First-principles data

With DFT-r2SCAN, we obtain for a neutral Mn-on-Mg antisite (next to 2 Ga and 10 Mg) in Mg14MnGa [P-6m2] (48-atom cell, from the pure elements) a ΔEf of 0.3 eV.
Calculations on tetragonal Al2SiTe [I-42d, no. 122] with optB88-vdW yield a theoretical minimum direct band gap of 1.196 eV.
With DFT-HSE06, we obtain for a Pb dopant on a Nb site in monoclinic Ba2LaNbO6 [C2/m, no. 12] (1 in 4) (remark: doubtful: it includes the strain energy of another functional's geometry) an energy of substitution of 9.7 eV.
Calculations on tetragonal KNa2VO4 [I-42m, no. 121] with DFT-PBEsol yield a GH of 18.20 GPa, a VRH Young's modulus of 47.81 GPa, a single-crystal elastic constant C11 of 101.5 GPa, a single-crystal elastic constant C12 of 21.64 GPa and a single-crystal elastic constant C13 of 33.99 GPa.
With DFT-r2SCAN, we obtain for neutral antisite Al on the Ru sublattice in tetragonal Mo5RuAl2 [P-4m2, no. 115] (32-atom cell) a density of states within about 0.4 eV of the Fermi energy of 0.517 states/eV per atom.
With DFT (LDA), we obtain for the (11-20) face of hexagonal NaGeP [P63mc, no. 186] (7.2 Å film) an electron affinity of 3.3 eV.
With MS-B86bl, we obtain for a neutral Cu-on-Ag antisite (4-fold site) in La2Ag3CuAl4 [P-4m2] (40-atom cell) a density of states within about 0.4 eV of the Fermi energy of 0.627 states/eV per atom.
Calculations on tetragonal Cd4ZnS4Te [I-4m2, no. 119] with DFT-HSE06 yield a theoretical largest energy gap near the Fermi level of 1.273 eV and a theoretical ε(lowest unoccupied) − ε(highest occupied) of 1.273 eV.
With DFT-r2SCAN, we obtain for orthorhombic Ag4Zn8Ga [Pmm2, no. 25] a unit cell dimension a of 2.808 Å, a lattice parameter b of 4.356 Å and a unit-cell parameter c of 16.78 Å.
With DFT-r2SCAN, we obtain for an Al dopant on a Zn site (site 4 of 5) in monoclinic ordered Hg0.375Zn0.625S [Pm, no. 6] (1 in 10) a unit cell dimension a of 6.936 Å, a lattice parameter b of 3.918 Å, a unit-cell parameter c of 12.99 Å, a mean dopant-site bond length (CN = 4) of 2.295 Å and a volume change per atom of 1.199 %.
Calculations on the (110) face of cubic KTlCl2 [Fm-3m, no. 225] (5.3 Å film) with DFT-r2SCAN yield a valence band maximum below the vacuum level of 6.0 eV.
With DFT-r2SCAN, we obtain for a neutral vacant H site (next to 1 S) in triclinic Cs2H2SSe [P1, no. 1] (36-atom cell, from the pure elements) a ΔEf of 1.2 eV.
With DFT-PBEsol, we obtain for the (11-20) face of rhombohedral La2IrAg [R-3m, no. 166] (8.4 Å film) a density of states within about 0.2 eV of the Fermi energy of 0.533 states/eV per atom.
Calculations on the (11-20) surface of CoNiCu4 [P3m1] (5.0 Å film) with EAM (force field) yield a surface energy per unit area of 1.9 J m⁻².
Calculations on the (11-20) face of rhombohedral Ba3Au [R-3m, no. 166] (6.9 Å film) with PET-OMAD-S (machine-learned potential) yield a surface energy per unit area of 0.3 J m⁻².
Calculations on the (110) face of cubic RuCoCuAl [F-43m, no. 216] (4.1 Å film) with DFT-HSE06 (remark: doubtful) yield a work function Φ of 4.5 eV.
Calculations on a two-dimensional structure of monoclinic VPt2S4Te2 [C2/m, no. 12] (2 layers) with HISS yield a theoretical band gap Eg of 0.0 eV.
Calculations on a two-dimensional structure of monoclinic Co2TeO3Cl2 [P21/m, no. 11] (2 layers) with HISS yield an electron affinity of 4.6 eV.
Calculations on rhombohedral ordered Ba0.5Ca0.5F [R-3m, no. 166] with DFT-PBEsol yield a formation energy of -2.9 eV per atom.
With DFT-r2SCAN, we obtain for a neutral vacant Sn site in monoclinic CsSnSb [C2/m, no. 12] (36-atom cell) an average displacement of first-nearest-neighbor atoms away from the defect site of -0.014 Å and a largest atomic shift in the host crystal of 0.351 Å.
Calculations on trigonal BaTa2O6 [P-31m, no. 162] with DFT-PBEsol (remark: doubtful) yield an electron effective mass of 1.89 m_0.
With DFT-r2SCAN, we obtain for Fe5Co [P4/mmm] a density of states within about 0.4 eV of the Fermi energy of 0.500 states/eV per atom, a spin polarization around the Fermi energy of -30.64 % and a largest atomic spin magnetic moment of 2.836 μB.
With vdW-DF2, we obtain for Pt3Ag5 [R-3m] a density of states within about 0.4 eV of the Fermi energy of 0.409 states/eV per atom.
With DFT-PBEsol, we obtain for triclinic Pd8Ni3Pt [P1, no. 1] a calculated density of 12.30 g cm⁻³, a mean nearest-neighbour distance of 2.597 Å, a unit cell dimension a of 5.218 Å, a lattice parameter b of 5.392 Å, a unit-cell parameter c of 6.879 Å and an avg. distance from Ni to its 11 NNs of 2.627 Å.
Calculations on the (0001) face of rhombohedral VCo2Ni [R-3m, no. 166] (12.0 Å film) with DFT-PBEsol (remark: doubtful) yield a surface energy per unit area of 3.2 J m⁻².
Calculations on the (001) face of tetragonal ZrCo4Ge6 [I-42m, no. 121] (8.5 Å film) with DFT-r2SCAN yield a density of states within about 0.2 eV of the Fermi energy of 0.503 states/eV per atom.
With r2SCAN+rVV10, we obtain for a Lu dopant on a Cr site in C11b Cr2Al [I4/mmm, no. 139] (1 in 18) a density of states within about 0.4 eV of the Fermi energy of 0.724 states/eV per atom.
With DFT-r2SCAN, we obtain for a Ba dopant on a K site in trigonal K2TcF6 [P-3, no. 147] (1 in 6) (remark: doubtful: the average over energy may be far from the value at the Fermi level itself, and can even change the other way) a density of states within about 0.4 eV of the Fermi energy of 0.922 states/eV per atom.
Calculations on monoclinic HfIn7Bi8 [C2, no. 5] (far pair) with DFT-r2SCAN yield a density of states within about 0.4 eV of the Fermi energy of 0.445 states/eV per atom.
Calculations on a Mn dopant on an Al site in MoSi2-type Au2Al [I4/mmm, no. 139] (1 in 9) with DFT-HSE06 yield an energy of substitution of -0.1 eV.
Calculations on hexagonal LaScNiP2 [P63mc, no. 186] with MACE-MPA-0 (machine-learned potential) yield a volume of 19 Å3/atom.
With DFT-HSE06, we obtain for tetragonal KAg2VO4 [I-42m, no. 121] a volume of 16 Å3/atom.